DFT results

[r2SCAN+rVV10] SrYSi2Te6 (space group R3, no. 146): bulk modulus B = 24 GPa
[HSE] T′-La2PdO4 (space group I4/mmm, no. 139): formation energy per atom = -2.69 eV per atom
[r2SCAN+rVV10] SbAs3O6 (space group P21, no. 4): volume = 15.7 A^3/atom
[HSE] Al2Ge2O7 (space group P-1): calculated smallest direct gap = 5.35 eV, calculated energy gap including spin-orbit interaction = 5.32 eV
[r²SCAN] ScZr3C2 (space group P2/m): formation energy per atom = -0.69 eV per atom
[r²SCAN] Co15RuAl15B (space group Cm): largest local moment = 0.79 μB, magnitude of the spin polarisation of the Fermi-level density of states = 11 %
[r2SCAN+rVV10] CsSc3Te5 (space group P21/m, no. 11): calculated smallest direct gap = 0.67 eV
[r2SCAN+U] MgV3O8 (space group P21/c, no. 14): bulk modulus B = 104 GPa
[r²SCAN] Er6Cu2Al (space group Immm), (101) surface: work function Φ = 3.56 eV
[HSE] K4SiSe2S2 (space group P21212, no. 18): calculated smallest direct gap = 3.53 eV, calculated energy gap including spin-orbit interaction = 3.50 eV
[r2SCAN, from the Fermi surface] TiFeCo (space group Imma, no. 74): mean free-carrier plasma frequency ωpl = 3.68 eV
[r²SCAN] ordered Cu3PSe2.5S1.5 (space group Pm, no. 6): calculated smallest direct gap = 0.72 eV
[r2SCAN+rVV10] Cs2MgTiO4 (space group Pca21, no. 29): formation energy per atom = -2.74 eV per atom
[r²SCAN] SiC (space group Pbca, no. 61): shear modulus μ = 182 GPa, tensile modulus = 428 GPa; vs experimental value: SiC (phase not stated): shear modulus 200 GPa (ceramic); SiC (α, P63mc): Young's modulus 414 GPa (ceramic)
[r²SCAN] AlSbSiO6(1 1 0) surface (space group P42nm, no. 102): surface formation energy = 1.39 J/m^2
[r2SCAN+rVV10] AsSeCl (space group P21/c, no. 14): net magnetization = 0.00 μ_B/atom
[r²SCAN] A15 Nb3Ge (space group Pm-3n): bulk modulus B = 184 GPa
[r²SCAN] Mg6Pd5HfBr36(0001) surface (space group P321, no. 150): surface formation energy = 0.03 J/m^2
[r²SCAN] CaBAsO5 (space group P31, no. 144): crystallographic density Dx = 3.72 g/cc, formation energy with respect to competing phases = 6 meV per atom, cohesion energy = 5.54 eV per atom; vs experimental value: CaBAsO5 (hexagonal): density 3.7 g/cm³
[r²SCAN] Sr2TiGeO6 (space group Fm-3m): formation energy per atom = -2.98 eV per atom
[r2SCAN+rVV10] CaMg2Mn2(CN2)5 (space group C2/m, no. 12) (remark: or more): m*e along the heaviest axis = 50 mₑ
[r2SCAN+rVV10] Ti27S52 (space group C2, no. 5) (remark: the magnetic order is undecided): largest local moment = 0.32 μB, saturation magnetisation μ_0M_s = 0.01 T, magnitude of the spin polarisation of the Fermi-level density of states = 7 %, energy change from FM to the most stable non-FM ordering = 3 meV per magnetic atom
[r²SCAN] Mg2GeO4(1 1 0) surface (space group P4122, no. 91): surface formation energy = 1.15 J/m^2
[HISS] Ba2IF3 (space group P4/nmm, no. 129): HISS-predicted energy gap = 5.61 eV, calculated difference between the lowest direct and fundamental band gaps (E_dir − Eg) in HISS = 0.00 eV